Simulation summary

Calculations on the reaction Si-O + HBr → Si-Br + H-O of one molecule with one Si-O bond in amorphous Si36O75H6 cell representing SiO2 with one OH per six silicon atoms (at a typical Si–O–Si linkage of 172°, breaking bond 1.59 Å, target Si bonded to 4 O, leaving O to 2 Si) with transition-state theory on r²SCAN+rVV10 (remark: not checked against measurements; the glass is a bond-switching model; rough, as the saddle's unstable mode wasn't resolved; the attacked bond doesn't fully break; no tunnelling or back reaction) yield a log10 of the prefactor in s⁻¹ (including the zero-point term, 25 °C) of 11.2, a log10 of the rate constant in s⁻¹ (once the molecule is beside the bond, 400 °C) of 3.5, a log10 of the rate per bond in s⁻¹ (in equilibrium with the gas at 1 bar, 400 °C) of -8.3, a log10 of the prefactor in s⁻¹ (including the zero-point term, 400 °C) of 11.8, a log10 of the rate constant in s⁻¹ (once the molecule is beside the bond, 900 °C) of 7.2 and a log10 of the rate per bond in s⁻¹ (in equilibrium with the gas at 1 bar, 900 °C) of -2.7.
Calculations on an O atom (bonded to 3 In and 1 Zn; to 2 In and 2 Zn without the defect; 3.19 Å from the defect) at an O vacancy holding one H (charge -1; as H on metal; the missing O was bonded to 3 In and 1 Zn; nearest metals In at 1.6 Å, In at 2.0 Å, Zn at 2.3 Å, In at 2.7 Å and In at 3.6 Å) in amorphous In-Zn oxide (In:Zn = 1:3) with HSE06 on r²SCAN geometries (remark: such values missed their lab check; a learned potential made the glass; it may ionize in a larger cell; metals trap two of the electrons, and in HSE06 such forms are almost never as stable as charge +1) yield a quadrupole coupling C_Q of ¹⁷O of 2.50 MHz.